Formula & Symmetry & Functional & Remark & Highest zone-center phonon [cm-1] \\
\hline
FeNiS₄ & #10 & DFT-LDA & without LO-TO splitting & 433 \\
CoCu & #164 & MEAM (force field) & without LO-TO splitting & 260 \\
CdZn4S5 & R3m & GGA-PBEsol & without LO-TO splitting & 344 \\
In₂AlAs₂Sb & #44 & GGA-PBE & without LO-TO splitting & 320 \\
ZrGaH₃ & #63 & SevenNet-0 (machine-learned potential) & without LO-TO splitting & 1441 \\
Zr₃CN₂ & #139 & GGA-PBE & without LO-TO splitting & 538 \\
In₅GaSe₅S & #8 & PET-OMat-S+D3(BJ) (machine-learned potential) & without LO-TO splitting & 284 \\
Mg₂SnSiN₄ & #82 & PET-OMAD-S (machine-learned potential) & without LO-TO splitting & 757 \\